Simulation summary

According to r2SCAN+rVV10, one triplet O2 molecule in a-Si2N2O (at one cell's lowest site, centred 2.62 Å from the nearest atom of the undisturbed glass, closest contact O to O 2.67 Å) (remark: not checked against measurements; a learned potential made the glass; the search can miss sites where the gas takes an electron or reacts) has a solution energy (relative to the free gas, negative if bound) of -0.04 eV and a vibrational zero-point contribution to the solution energy E_sol of 0.04 eV.

At the r2SCAN on r2SCAN+rVV10 geometries level, one CO2 molecule in hydrogenated amorphous silicon carbonitride (a-SiCN:H, 39 at.% H, Si36N22C28H54 cell) (at one cell's lowest site, centred 1.87 Å from the nearest atom of the undisturbed glass, closest contact O to H 2.57 Å) (remark: not checked against measurements; the glass is a bond-switching model; for the intact gas, which may also react with the glass) shows a solution energy (relative to the free gas, negative if bound) of -0.07 eV.

According to PBE0-D3(BJ) on r2SCAN+rVV10 geometries, one N2 molecule in a-HfO2 (at one cell's lowest site, centred 1.87 Å from the nearest atom of the undisturbed glass, closest contact N to O 2.36 Å) (remark: not checked against measurements; a learned potential made the glass; bonds of the glass change; for the intact gas, which may also react with the glass) has a solution energy (relative to the free gas, negative if bound) of 1.46 eV.

According to DD-PBE0 on r2SCAN geometries, an extra Cs atom in organosilicate glass (SiCOH) with CH2 as a quarter of its bridges (charge +1, Fermi level at mid-gap, mean over cells' lowest sites) (remark: not checked against measurements; the glass is a bond-switching model) has a solution energy (atomic Cs reference) of -2.73 eV.

According to r2SCAN+rVV10, one H2O molecule in amorphous silicon oxycarbide with 9% C and no H (modelled as Si42C10O64) (at one cell's lowest site, centred 2.29 Å from the nearest atom of the undisturbed glass, closest contact O to Si 1.96 Å) (remark: not checked against measurements; the glass is a bond-switching model; for the intact gas, which may also react with the glass) has a solution energy (relative to the free gas, negative if bound) of -0.85 eV and a vibrational zero-point contribution to the solution energy E_sol of 0.12 eV.

At the r2SCAN+rVV10 on r2SCAN geometries level, an extra Al atom in amorphous SiOₓ with x = 1.75 (charge +1, Fermi level at mid-gap, mean over cells' lowest sites) (remark: not checked against measurements; the glass is a bond-switching model) shows a solution energy referenced to bulk Al of 1.50 eV and a solution energy (atomic Al reference) of -2.24 eV.

According to r2SCAN+rVV10 on rescaled r2SCAN geometries, one H atom captured by the Ti monovacancy in Al3Ti in I4/mmm, #139 (H next to 1 Ti and 3 Al, including the vacancy's formation, H taken from H2 gas, removed Ti referred to the pure element) (remark: not checked against measurements; a site further from the vacancy may bind it more) has a solution energy without ZPE correction of 2.96 eV and an impurity solution energy after r2SCAN zero-point correction of 2.99 eV.

According to PBEsol on r2SCAN geometries, an extra Y atom in amorphous Si3N4 (charge +2, Fermi level at mid-gap, mean over cells' lowest sites) (remark: not checked against measurements; a learned potential made the glass; the guest binds to a flaw of the glass in some cells; charge or spin leaves the guest in some cells; an electronic state is unsure; the glass settled further in some cells) has a solution energy referenced to bulk Y of -0.77 eV and a solution energy (atomic Y reference) of -5.38 eV.

At the RPBE on r2SCAN geometries level, Hf on Cu's site in CuAl2 in I4/mcm (remark: not checked against measurements) shows a defect formation energy of dissolved Hf, chemical potentials fixed by bulk Hf and bulk Cu of 1.65 eV.

According to PBEsol on rescaled r2SCAN geometries, one F atom captured by the Ni monovacancy in AlNi in Pm-3m, #221 (F next to 2 Al, including the vacancy's formation, F taken from F2 gas, removed Ni referred to the pure element) (remark: not checked against measurements) has a solution energy without ZPE correction of -0.72 eV and an impurity solution energy after r2SCAN zero-point correction of -0.71 eV.

At the RPBE on r2SCAN geometries level, interstitial Al in NV in P-6m2, #187 (remark: not checked against measurements; a structure wasn't relaxed in its final electronic state) shows a solution energy of Al relative to bulk Al of 8.20 eV.

According to HSE06 on r2SCAN geometries, Sn dissolved interstitially in amorphous silicon nitride SiN:H with 20% H (charge +2, Fermi level at mid-gap, mean over cells' lowest sites) (remark: not checked against measurements; the glass is a bond-switching model; the guest binds to a flaw of the glass in some cells) has a solution energy (atomic Sn reference) of -0.43 eV.

According to r2SCAN+rVV10 on rescaled r2SCAN geometries, interstitial C in Ta in Im-3m (most stable site, C next to 6 Ta, C taken from diamond) (remark: the same calculation in r2SCAN missed its lab check on heats of solution) has a solution energy without ZPE correction of -1.24 eV.

According to r2SCAN+rVV10, one CO2 molecule in phosphosilicate glass (P/Si molar ratio 0.125, simulated as Si32P4O74) (at one cell's lowest site, centred 2.64 Å from the nearest atom of the undisturbed glass, closest contact C to O 2.68 Å) (remark: not checked against measurements; the glass is a bond-switching model) has a solution energy (relative to the free gas, negative if bound) of -0.55 eV and a vibrational zero-point contribution to the solution energy E_sol of 0.04 eV.

At the RPBE on r2SCAN geometries level, Al replacing N in NZr in Fm-3m, #225 (rich limits set by the pure elements or spontaneous vacancies, ignoring other compounds) (remark: not checked against measurements) shows a defect formation energy of dissolved Al, Zr-rich chemical potentials, bulk Al reference of 4.55 eV and a defect formation energy of dissolved Al, N-rich chemical potentials, bulk Al reference of 6.52 eV.

According to r²SCAN, one H atom captured by the Si monovacancy in IrSi in Pnma, #62 (H next to 2 Ir, including the vacancy's formation, H taken from H2 gas, removed Si referred to the pure element) (remark: not checked against measurements) has a solution energy without ZPE correction of 2.95 eV and a dissolution energy including zero-point vibrational energy of 3.01 eV.